First-principles data

Within PBEsol, a single Pd adatom on monolayer WSe2 (unreacted with the surface) (remark: the same calculation in r2SCAN+rVV10 missed its lab check) is found to have an energy gain on adsorption of an isolated atom, E(slab) + E(free atom) − E(adatom/slab) of 2.39 eV. Within PBEsol, a single Mo adatom on 4H-SiC(0001), with one H on each top Si atom (including any reaction with the surface) (remark: the same calculation in r2SCAN+rVV10 missed its lab check; it reacts with the surface, and a lower structure may well be missing) is found to have an energy gain on adsorption of an isolated atom, E(slab) + E(free atom) − E(adatom/slab) of 2.61 eV. a single Ru adatom on θ-TaN(0001), with a full layer of NH in the places of the next N (unreacted with the surface) was studied in r²SCAN+rVV10 (remark: this method missed its lab check; the program warned about an electronic state; the slab's magnetism may be an artefact; an idealized termination), where its energy gain on adsorption of an isolated atom, E(slab) + E(free atom) − E(adatom/slab) equals 2.52 eV. Within PBEsol, a single Mo atom adsorbed on TiN(111) with a monolayer of NH in the positions the next N layer would occupy (unreacted with the surface) (remark: the same calculation in r2SCAN+rVV10 missed its lab check; rests on an intact structure that is metastable against reacting with the surface; an idealized termination) is found to have an energy gain on adsorption of an isolated atom, E(slab) + E(free atom) − E(adatom/slab) of 4.16 eV. a single Ru adatom on Cu(100) (unreacted with the surface) was studied in RPBE (remark: the same calculation in r2SCAN+rVV10 missed its lab check), where its energy gain on adsorption of an isolated atom, E(slab) + E(free atom) − E(adatom/slab) equals 3.18 eV. Within PBEsol, a single Mo adatom on α-cristobalite SiO2(101) with 4.9 NH2 per nm² (unreacted with the surface) (remark: the same calculation in r2SCAN+rVV10 missed its lab check; the surface is metastable, as it has a lower form) is found to have an energy gain on adsorption of an isolated atom, E(slab) + E(free atom) − E(adatom/slab) of 0.41 eV. Within RPBE, Pd/Ru(0001) (single adatom) (unreacted with the surface) (remark: the same calculation in r2SCAN+rVV10 missed its lab check) is found to have an energy gain on adsorption of an isolated atom, E(slab) + E(free atom) − E(adatom/slab) of 3.07 eV. Within rev-vdW-DF2, a single Mn adatom on monolayer h-BN (unreacted with the surface) (remark: the same calculation in r2SCAN+rVV10 missed its lab check) is found to have an energy gain on adsorption of an isolated atom, E(slab) + E(free atom) − E(adatom/slab) of 0.16 eV. Within RPBE, an individual tin atom on otherwise adsorbate-free W2N(001) with a tetragonal β-Mo2N-type lattice (unreacted with the surface) (remark: the same calculation in r2SCAN+rVV10 missed its lab check; the surface is metastable, as it has a lower form) is found to have an energy gain on adsorption of an isolated atom, E(slab) + E(free atom) − E(adatom/slab) of 3.92 eV. Within PBEsol, a single Ir adatom on monolayer MoTe2 (unreacted with the surface) (remark: the same calculation in r2SCAN+rVV10 missed its lab check) is found to have an energy gain on adsorption of an isolated atom, E(slab) + E(free atom) − E(adatom/slab) of 4.26 eV. an adsorbed Mg monomer on fully H-capped Si(111) (one H per topmost Si) (unreacted with the surface) was studied in HSE06+D3(BJ)//r²SCAN+rVV10 (remark: the same calculation in r2SCAN+rVV10 missed its lab check), where its energy gain on adsorption of an isolated atom, E(slab) + E(free atom) − E(adatom/slab) equals 0.30 eV. Within HSE06+D3(BJ)//r²SCAN+rVV10, a single Mo adatom on hydroxylated monoclinic HfO2(-111), with 2.3 terminal OH and 2.3 bridging OH per nm² (unreacted with the surface) (remark: the same calculation in r2SCAN+rVV10 missed its lab check) is found to have an energy gain on adsorption of an isolated atom, E(slab) + E(free atom) − E(adatom/slab) of 1.38 eV.